First-principles data

Crystal  System  Method  Remark  Result
bare CoSi2(111) slab whose topmost trilayer is Si–Co–Si  intact adsorbed acetylacetone (enol), coverage 0.91 per nm²  r2SCAN on r2SCAN+rVV10 geometries  -  work function (WF) of the surface with the adsorbed species 4.22 eV
an isolated pair of neutral O and Tc atoms  lowest electronic state found, head-on collision, by centre-of-mass energy  scalar-relativistic ωB97M-V  not checked against measurements  minimum interatomic separation R_min in a collision at 1 eV 1.284 angstrom; minimum interatomic separation R_min in a collision at 3 eV 1.245 angstrom; minimum interatomic separation R_min in a collision at 10 eV 1.151 angstrom; minimum interatomic separation R_min in a collision at 30 eV 1.011 angstrom; minimum interatomic separation R_min in a collision at 100 eV 0.820 angstrom; minimum interatomic separation R_min in a collision at 300 eV 0.641 angstrom
Mo adatom defect in free-standing monolayer h-BN  -  HSE06  the conduction band edge is a weakly bound state; such values missed their lab check  transition level ε(+/0) measured down from the CBM 4.18 eV
isolated system of one neutral oxygen atom and one neutral iridium atom  lowest electronic state found, relative to the separate atoms  scalar-relativistic PBE0  not checked against measurements  interatomic potential at 0.5 Å 914.2 eV; interatomic potential at 0.6 Å 494.8 eV; interatomic potential at 0.7 Å 270.4 eV